Compound; Space group; Case; Theory; Zero-frequency dielectric constant ε(0) given to AMSET; Effective polar optical phonon energy [meV]
Pt1 Se1 Sn1; P2_13; temperature: 600, bands: hse06, carriers: holes, doping: 19; phonons at Γ and the response to a field (r²SCAN); 29.0; 21
Hg1 Li2 Se4 Si1; I-42m; -; phonons at Γ and the response to a field (r²SCAN); 11.5; 17
Ag2 Hg1 Si1 Te4; I-4; temperature: 600, bands: hse06, carriers: holes, doping: 19; phonons at Γ and the response to a field (r²SCAN+rVV10); 15.0; 10
B1 Ca3 O3 P1; P6_3/mmc; -; phonons at Γ and the response to a field (r²SCAN); 13.3; 47
P1 Sb3 Sn2 Zn2; C2; temperature: 900, bands: hse06, carriers: electrons, doping: 19; phonons at Γ and the response to a field (r²SCAN+rVV10); 17.6; 26
Nb2 Te9; P-1; -; phonons at Γ and the response to a field (r²SCAN+rVV10); 17.7; 9
wurtzite CdTe; P63mc; -; phonons at Γ and the response to a field (r²SCAN+rVV10); 10.1; 21
Cd2 S1 Se1; Pna2_1; temperature: 600, bands: hse06, carriers: electrons, doping: 19; phonons at Γ and the response to a field (r²SCAN); 9.4; 30